[r²SCAN ΔSCF on r²SCAN+rVV10 geometries] hydroxylated monoclinic ZrO2(-111), with 4.5 bridging OH per nm², surface Zr atom (bonded to 6 O, and to P of the adsorbate; 1.6 Å below the adsorbate-free surface's top heavy atom) beside intact adsorbed PH3, coverage 0.75 per nm² (remark: its lab check passed, but had no case like this; less sure for a transition metal in a compound): XPS chemical shift of Zr 3d5/2 from the substrate component = -0.27 eV, Zr 3d5/2 initial-state shift vs. the substrate line = -0.35 eV, Zr 3d5/2 core-level shift from the substrate line (final-state part only) = 0.08 eV
[r²SCAN ΔSCF on r²SCAN+rVV10 geometries] bare monoclinic-phase HfO2 (-111) substrate, Zr atom (in C9H17N2Zr; bonded to 2 N and 5 C, and to 2 O of the surface) of the adsorbed product of the step ZrCp(NMe2)3 → Zr(C5H5)(NMe2)2* + NMe2*, coverage 0.76 × 10¹⁴ cm⁻² (remark: not checked against measurements; the product may have lower forms; less sure for a transition metal in a compound): Zr 3d5/2 CLS relative to gas-phase ZrCp(NMe2)3 reference (Zr bonded to 3 N and 5 C) = 1.20 eV, initial-state part of the Zr 3d5/2 shift (relative to Zr bonded to 3 N and 5 C in gaseous ZrCp(NMe2)3) = 2.22 eV, final-state (screening) part of the Zr 3d5/2 shift (relative to Zr bonded to 3 N and 5 C in gaseous ZrCp(NMe2)3) = -1.02 eV
[r²SCAN ΔSCF on r²SCAN+rVV10 geometries] Si0.5Ge0.5(100), with OH on each dimer's Si and H on its Ge, on alternate sides of the row, Zr atom (in C8H25N4Zr; bonded to 4 N, and to O of the surface) of reacted Zr(NMe2)4 (turned into C8H25N4Zr (with H from the slab, on O)), coverage 0.82 per nm² (remark: not checked against measurements; one random arrangement of the alloy; other products may be lower; less sure, as electrons probably drifted into a level that the hole pulls down; less sure for a transition metal in a compound): Zr 3d5/2 core-level shift vs. Zr bonded to 4 N in gas-phase Zr(NMe2)4 = -0.30 eV, final-state (screening) part of the Zr 3d5/2 shift (relative to Zr bonded to 4 N in gaseous Zr(NMe2)4) = -1.09 eV